{"formula": "In-Lu co-doped wurtzite AlN with 8.33% In and 8.33% Lu on the cation sites", "case": "0 GPa, Al40In4Lu4N48 quasirandom supercell, single configuration", "xc": "r2SCAN+rVV10", "density [g/cm³]": 4.505, "effective polar phonon frequency (perpendicular to c) [cm-1]": 628, "effective polar phonon frequency (along c) [cm-1]": 565}
{"formula": "amorphous In-Ga-Zn oxide (In:Ga:Zn = 10:1:1)", "case": "In atom (bonded to 5 O; to 6 O without the defect; 2.33 Å from the defect) at an O vacancy holding one H (charge +1; as H on metal; the missing O was bonded to 4 In; nearest metals In at 2.1 Å, In at 2.2 Å, In at 2.3 Å, In at 2.6 Å and In at 3.5 Å)", "xc": "HSE06 on r2SCAN geometries", "remark": "such values missed their lab check, which had only other elements; a learned potential made the glass", "quadrupole coupling C_Q of ¹¹⁵In [MHz]": -202}
{"formula": "initially bare InP(110), after adsorbing 5.4 H per nm²", "case": "reaction H(g) → H(surface), 1.47 nm² cell", "xc": "r2SCAN+rVV10", "remark": "this method missed its lab check on metals", "mean reaction energy (from zero up to this coverage) [eV]": -2.55}
{"formula": "a-InGaZnO4 (low density, 5.24 g/cc)", "case": "O atom (neighbours Ga at 1.86 Å (which has 4 O), Ga at 2.02 Å (5 O), In at 2.24 Å (6 O), In at 2.37 Å (5 O); 3.37 Å from the defect) at an O vacancy (charge 0; the missing O was bonded to 2 Ga and 1 Zn; nearest metals Zn at 1.5 Å, Ga at 1.5 Å, Ga at 2.6 Å, In at 3.3 Å and In at 3.8 Å)", "xc": "LAK on r2SCAN geometries", "remark": "such values missed their lab check; a learned potential made the glass; includes a lasting rearrangement of the glass", "quadrupole coupling C_Q of ¹⁷O [MHz]": -2.36, "field-gradient asymmetry η": 0.66}
{"formula": "otherwise clean Si(001)-2×1 with one Sb atom substituted at the nearest equivalent top-layer site that is not bonded to the site", "case": "reaction H* + H* → H2(g) (recombinative desorption) at neighbouring atoms of two dimers in one row (Si-H and Si-H), surface cell area 2.36 nm²", "xc": "r2SCAN+rVV10", "remark": "a bare dimer is flat rather than buckled in some state", "H-H distance at the transition state (a bond that the reaction forms) [Å]": 0.81, "Si-H distance at the transition state (a bond that the reaction breaks, shorter of two) [Å]": 2.21, "Si-H distance at the transition state (a bond that the reaction breaks, longer of two) [Å]": 2.22, "lower bound on the transition state's imaginary frequency [cm-1]": 342}
{"formula": "an isolated pair of neutral Be and Re atoms", "case": "lowest electronic state found", "xc": "scalar-relativistic r2SCAN", "highest occupied orbital energy (0.45 Å apart) [eV]": -4.85, "highest occupied orbital energy (0.5 Å apart) [eV]": -4.42, "highest occupied orbital energy (0.6 Å apart) [eV]": -3.90, "highest occupied orbital energy (0.7 Å apart) [eV]": -3.65, "highest occupied orbital energy (0.8 Å apart) [eV]": -3.55, "highest occupied orbital energy (0.9 Å apart) [eV]": -3.53}
{"formula": "GeSi3", "sg": "#115", "case": "Sr_{Si} defect, ordered alloy, Wyckoff position 2g with 2 Si and 2 Ge neighbors at an average distance of 2.38 Å, most favorable growth conditions for this defect, Δμ_Sr = -1.68 eV, Δμ_Si = 0 eV", "xc": "r2SCAN with HSE06 band edges", "remark": "not converged with the cell's size; not checked against measurements", "formation energy with Fermi level at valence band top (charge 0) [eV]": 4.59, "formation energy with Fermi level at valence band top (charge -1) [eV]": 5.29, "formation energy with Fermi level at valence band top (charge -2) [eV]": 6.21, "formation energy with Fermi level in mid gap [eV]": 4.59}
{"formula": "Mo(110): SiH3OC(CH3)(CHC(CH3)(O))* -> SiH2OC(CH3)(CHC(CH3)(O))* + H*", "xc": "harmonic transition-state theory on r2SCAN+rVV10//rev-vdW-DF2", "remark": "the same calculation in rev-vdW-DF2 missed its lab check on barriers; it probably has a faster way to split", "log10 of the backward rate constant in s⁻¹ (300 °C, per site at unit coverages)": 8.9, "log10 of the reaction probability per collision from the gas (300 °C)": 0.0}
{"formula": "HfCp2Cl2 adsorbed on amorphous SiO2 with 4.1 Si-CH3 per nm²", "case": "coverage 0.69 per nm², intact", "xc": "rev-vdW-DF2//r2SCAN+rVV10", "remark": "not checked against measurements; one small patch, and a learned potential made the glass", "adsorption energy (negative if bound) [eV]": -0.65}
{"formula": "the gas-phase dissociative ionization e⁻ + BH3(SMe2) → BH2(SMe2) + H⁺ + 2 e⁻", "xc": "r2SCAN-D4//ωB97X-D3(BJ)", "remark": "not checked against measurements", "thermochemical threshold energy at 0 K [eV]": 17.39}
{"formula": "complexation equilibrium [Ni(H2O)6]²⁺ + NO3⁻ ⇌ [Ni(NO3)(H2O)5]⁺ + H2O in water", "case": "ligand, in any protonation state: nitrate", "xc": "PBE0-D3(BJ)/SMD//B3LYP-D4 with no outer waters", "remark": "the same calculation in ωB97M-V/SMD missed its lab check; the method's mean absolute error on like measurements is 8.8 log units", "log10 of the binding constant at 25 °C": 2.8}
{"formula": "free-standing GaS monolayer with Mg at the Ga site", "xc": "HSE06", "most stable charge with Fermi level in mid gap [e]": -1, "highest stable charge [e]": 1, "lowest stable charge [e]": -1}